Formula & Space group & Case & Functional & Remark & Formation energy E_f [eV] \\
\hline
La₂ZnPtO₆ & R3̄, No. 148 & neutral O vacancy, 30-atom cell, from the pure elements & MACE-MPA-0 (machine-learned potential) & - & 2.87 \\
RuRh₂Pt₆ & C2/m, No. 12 & neutral Pt vacancy (next to 6 Pt, 5 Rh and 1 Ru), 36-atom cell, from the pure elements & hybrid DFT (HSE06) & doubtful: it includes the strain energy of another functional's geometry & 1.23 \\
Ca₄RhPd₃ & P4/mmm, No. 123 & neutral Pd antisite on the Rh site, 32-atom cell, from the pure elements & DFT (r2SCAN) & - & -0.75 \\
Mg8In & I4/mmm & neutral Mg vacancy (next to 2 In and 10 Mg), 27-atom cell, Mg-rich & r2SCAN+D3(BJ) & - & 0.93 \\
Pd₂AuSnSb & P3m1, No. 156 & neutral Au antisite on the Sb site, 30-atom cell, from the pure elements & DFT (r2SCAN) & - & 0.13 \\
ordered GeSb₂S₀.₅Te₃.₅ & Cm, No. 8 & neutral Sb vacancy (site 2 of 4), 42-atom cell, from the pure elements & rVV10 & - & 1.18 \\
Hf₂ZrS₄Se₂ & P3̄m1, No. 164 & neutral Se vacancy, 36-atom cell, from the pure elements & OFR2 & doubtful: it includes the strain energy of another functional's geometry & 3.28 \\
CsScS₂ & R3m, No. 160 & neutral S vacancy (site 2 of 2), 28-atom cell, from the pure elements & AM05 & doubtful: it includes the strain energy of another functional's geometry & 3.95 \\
Zr₃Au₂In & P4/mmm, No. 123 & neutral In vacancy, 24-atom cell, from the pure elements & WC & doubtful: it includes the strain energy of another functional's geometry & 3.09 \\
InGa3As3Sb & Pm & neutral Sb-on-As antisite (next to 3 Ga and 1 In), 32-atom cell, from the pure elements & hybrid DFT (HSE06) & doubtful: it includes the strain energy of another functional's geometry & 0.30 \\
ScVPd₁₄ & P4/mmm, No. 123 & neutral Pd vacancy (site 2 of 5), 32-atom cell, from the pure elements & PET-OMat-S (machine-learned potential) & - & 0.92 \\
YSc2Al3N6 & P-3m1 & neutral Sc vacancy, 48-atom cell, from the pure elements & BLYP & doubtful: it includes the strain energy of another functional's geometry & 8.23 \\
RuCo₂Ni & P3m1, No. 156 & neutral Ru antisite on the Co site (next to 9 Co and 3 Ni), 36-atom cell, from the pure elements & r2SCAN+rVV10 & doubtful: it includes the strain energy of another functional's geometry & 0.36 \\
Ba₃Ru₂ZnO₉ & P3̄m1, No. 164 & neutral Ru vacancy, 30-atom cell, from the pure elements & MACE-MPA-0 (machine-learned potential) & - & 5.49 \\
MgSc4RuGa2 & R-3m & neutral Ga-on-Ru antisite, 32-atom cell, from the pure elements & MS0 & doubtful: it includes the strain energy of another functional's geometry & -0.26 \\
FeZnSnO₄ & Imma, No. 74 & neutral interstitial Ar atom, 28-atom cell, from the pure elements & DFT (r2SCAN) & - & 6.38 \\
HfZrBi & I4mm & neutral Bi vacancy, 27-atom cell, from the pure elements & r2SCAN+SOC & doubtful: it includes the strain energy of another functional's geometry & 3.06 \\
W3MoS6Se2 & P-6m2 & neutral S vacancy (site 2 of 3), 36-atom cell, from the pure elements & r2SCAN+rVV10 & - & 3.56 \\
ordered In₀.₂₅Ga₀.₇₅P₀.₇₅As₀.₂₅ & R3m, No. 160 & neutral P antisite on the Ga site (site 2 of 3), 32-atom cell, from the pure elements & DFT (LDA) & doubtful: it includes the strain energy of another functional's geometry & 2.22 \\
Sc₅PtNi₄ & P4/mmm, No. 123 & neutral Pt antisite on the Sc site (site 2 of 3), 40-atom cell, from the pure elements & PET-MAD-S 1.6 (machine-learned potential) & - & -0.15 \\
Cd₄Zn₃S₆Se & R3m, No. 160 & neutral Cd vacancy (site 2 of 4), 42-atom cell, from the pure elements & DFT (r2SCAN) & - & 4.24 \\
ordered In₀.₅Ga₀.₅BN₂ & I4̄2m, No. 121 & neutral In vacancy, 32-atom cell, from the pure elements & DFT (PBEsol) & doubtful: the cell isn't fully relaxed & 3.27 \\
AuCuSn2 & P1 & neutral Sn-on-Cu antisite (site 1 of 3), 24-atom cell, from the pure elements & r2SCAN+D3(BJ) & doubtful: it includes the strain energy of another functional's geometry & 0.64 \\
ordered Hf₀.₅Zr₀.₅NbN₂ & P6̄m2, No. 187 & neutral Hf antisite on the Zr site, 32-atom cell, from the pure elements & SevenNet-0 (machine-learned potential) & - & -0.19 \\